DFT results

Within DFT (r2SCAN), an O atom (bonded to 1 In, 1 Ga and 2 Zn; 2.79 Å from the defect) at interstitial H (charge -1; as H on metal; nearest metals Zn at 1.7 Å, Zn at 1.7 Å, Zn at 2.4 Å, Zn at 2.5 Å and Zn at 3.0 Å) in a-InGaZnO4 model prepared by cooling at 270 K/ps (remark: not checked against measurements; a learned potential made the glass; usually not the lowest form at this charge; without the cell's charged background, about 0.2 eV higher per unit of positive charge; with the core hole its sign may differ) is found to have a ΔE_B(O 1s, initial state) with respect to the pristine-film O average of 0.38 eV and an initial-state O 1s core-level binding energy shift relative to the same atom in the defect-free structure of 0.04 eV.